Ti2Ni4ZnAl [P-3m1] (on the lattice of Hf2Ni4ZnAl) was studied in PBEsol, where its calculated bandgap equals 0.0 eV.

Within HSE12, AgAlTe2 (silver aluminum telluride) [Fdd2] is found to have a calculated bandgap of 2.3 eV. In the lab, AgAlTe2 (chalcopyrite, I-42d) shows a band gap of 2.27 eV (direct).